Computed values

GGA-PBEsol predicts that orthorhombic LaPt₂Zn₂ in Fmmm has a computed energy gap of 0.00 eV.
HSE gives rhombohedral MgSc₂O₄ in R3m (fixed MgGa₂O₄ cell) a computed energy gap of 6.00 eV.
revPBE0 predicts that Sc3InN4 in Pmmm has a computed energy gap of 2.54 eV.
DSH+SOC predicts that trigonal CdHgZn₄Te₆ in P3m1 has a computed energy gap of 1.25 eV.
HISS+SOC predicts that orthorhombic Ta₂VCN₂ in Ama2 has a computed energy gap of 0.00 eV.
HSEsol gives L12 CrPd3 in Pm-3m (+6.75% shear strain between [110] and [001]) (remark: not the ground state) a computed energy gap of 0.00 eV.
vdW-DF3-opt2 predicts that monoclinic Sr₂IrCd in Cm (biaxial ε_∥ = +2.25%, (001) plane) has a computed energy gap of 0.00 eV.
r²SCAN gives tetragonal CsRbK₄Te₂H₂ in I4/mmm (uniaxial strain ∥ [110]: -3%) a computed energy gap of 2.77 eV.
r²SCAN predicts that monoclinic Ba₄AsSe₂Cl in P2/m has a computed energy gap of 0.81 eV.
HSE12 gives rhombohedral FrRuF₆ in R3̄ a computed energy gap of 4.59 eV.
r²SCAN gives 2H delafossite CuAlO₂ (biaxial ε_∥ = +1.6%, (101̄0) plane) a computed energy gap of 2.05 eV.
HISS gives tetragonal Bi₃S₃O₂ in I4/mmm (+3% strain along the [100] axis, no transverse cell relaxation) a computed energy gap of 0.93 eV.